Formula  Symmetry  System  Method  Remark  Result
InGaZnO4  P2/m  S on O's site, Ga and Zn ordered in rows, charge 0, Cs symmetry, atom: the defect's S, with 1 Ga and 3 In as neighbours  HSE06 at r2SCAN's lattice  the structure may be metastable in r2SCAN  Einstein frequency along the stiffest axis (all other atoms fixed) 447 1/cm
α-Al$_2$O$_3$  -  Al self-interstitial, charge +1, C3 symmetry, atom: the defect's Al, with 6 O and 2 Al as neighbours  r²SCAN  -  Einstein frequency along the stiffest axis (all other atoms fixed) 598 1/cm; second-highest vibrational wavenumber from the single-atom partial Hessian (all other atoms frozen) 316 1/cm; single-atom vibrational frequency in the softest direction with all other atoms frozen 315 1/cm
zinc-blende ZnSe  F-43m  N on Se's site next to a vacancy of Zn, charge -2, C3v symmetry, atom: the defect's N, with 3 Zn as neighbours  r²SCAN  -  Einstein frequency along the stiffest axis (all other atoms fixed) 535 1/cm; second-highest vibrational wavenumber from the single-atom partial Hessian (all other atoms frozen) 535 1/cm; single-atom vibrational frequency in the softest direction with all other atoms frozen 298 1/cm
h-BN  P6$_3$/mmc  Si–C defect pair ($\mathrm{Si_{B}}$–$\mathrm{C_{B}}$), at the measured lattice, charge 0, C1 symmetry, atom: the defect's C, with 3 N as neighbours  r²SCAN  -  Einstein frequency along the stiffest axis (all other atoms fixed) 1268 1/cm; second-highest vibrational wavenumber from the single-atom partial Hessian (all other atoms frozen) 1148 1/cm; single-atom vibrational frequency in the softest direction with all other atoms frozen 650 1/cm